DFT results

ordered CsCl$_{0.5}$I$_{0.5}$ (space group R$\bar{3}$m) | RPBE | calculated min. direct gap: 3.984 eV
Zr2SnPtSe8, sheet, +0.8% uniaxial strain along a shortest lattice vector | DFT (LDA) | calculated electronic band gap: 0.28 eV
SiC (space group P-6m2), +2% uniaxial strain along [1-100] | GFN1-xTB (tight binding) | calculated min. direct gap: 2.213 eV; vs lab value: unstrained SiC (3C, F-43m): smallest direct gap 6.0 eV (298 K)
ordered CrSe$_{0.5}$Te$_{0.5}$ (space group P$\bar{3}$m1) | PW91 | near-Fermi-level density of states (DOS, window half-width ≈ 0.2 eV): 0.404 states/eV per atom | spin polarization ratio near the Fermi energy: 93.00 % | maximum spin magnetic moment on a single atom: 4.105 Bohr magnetons
Na$_4$GdSn$_6$ (space group P6$_3$/mmc) | PBE+U | volume per atom: 28.9 Å^3/atom
Ti$_2$TaNbSi$_8$ (space group Cm), +1% strain along the [001] axis, no transverse cell relaxation | DFT-PBEsol | near-Fermi-level density of states (DOS, window half-width ≈ 0.4 eV): 0.411 states/eV per atom | strain energy per atom: 0.825 meV/atom | σ$_{uniaxial}$ (tensile > 0): 2.039 GPa
MgHg3Ge2Se8 (space group C2), +0.8% biaxial strain in the (001) plane | DFT-PBE | volume per atom: 28.3 Å^3/atom
Hf$_4$PtSi$_3$ (space group Pm), +3% (001) biaxial strain | DFT-PBE | d$_{max}$ from Hf to its first coordination shell: 2.997 Å | strain perpendicular to the (001) plane: -2.987 %
ordered Si$_{0.5}$Ge$_{0.5}$ (space group Cm) | GFN1-xTB (tight binding) (remark: doubtful: the gap is so narrow that the bands may be crossed or inverted) | calculated electronic band gap: 0.14 eV; vs lab value: Si0.5Ge0.5 (alloy, amorphous): optical gap 1.45 eV (film, hydrogenated a-Si,Ge:H, about 50 at.% Ge, glow discharge, Tauc plot)
SnO$_2$ (tin(IV) oxide) (space group R32) | DFT (r2SCAN) (remark: doubtful: it includes the strain energy of another functional's geometry) | E$_{form}$: -1.39 eV atom⁻¹; vs lab value: SnO2 (cassiterite, P42/mnm): formation enthalpy -581 kJ/mol (298 K)
ordered HgS$_{0.5}$Se$_{0.5}$ (space group P3m1), (0001) biaxial strain, ε$_∥$ = -2.25%, ε$_⊥$ = 0 | PET-OMat-S (machine-learned potential) (remark: without LO-TO splitting) | top zone-centre optical mode: 241 1/cm
CdGeN2 (space group P3m1) | HSEsol | calculated electronic band gap: 0.00 eV
ordered Hf$_{0.75}$Zr$_{0.25}$O$_2$ (space group C2/m) | DFT (LDA) | shortest O–neighbor distance in the first coordination shell: 2.064 Å | d$_{max}$ from O to its first coordination shell: 2.075 Å
PbTi$_2$HfS$_6$ (space group P4/mmm) | SevenNet-0 (machine-learned potential) (remark: doubtful: it relaxed to a cell whose proportions differ from the given one's by over 8%) | volume per atom: 19.9 Å^3/atom
RuNi$_7$Si$_4$ (space group P$\bar{3}$m1), under 5 GPa | DFT-PBE | lattice constant a: 3.896 Å | c: 10.08 Å | density ρ: 7.822 g/cc | average nearest-neighbor distance ⟨d$_{NN}$⟩: 2.327 Å | avg. NN distance at the Ru site (14 neighbors): 2.614 Å
ordered Hg$_{0.5}$Zn$_{0.5}$ (space group P4/mmm) | DFT (LDA) | near-Fermi-level density of states (DOS, window half-width ≈ 0.2 eV): 0.270 states/eV per atom | Voigt–Reuss–Hill shear modulus: 8.02 GPa | polycrystalline Young's modulus (Hill): 23.25 GPa | C11: 78.03 GPa | C12: 69.64 GPa | C13: 68.27 GPa